- GaI₃Cl₆ (R3̄): HSE theoretical minimum direct band gap 2.74 eV
- InAg₃Se₂I₂ (P4̄m2): HSE theoretical minimum direct band gap 1.14 eV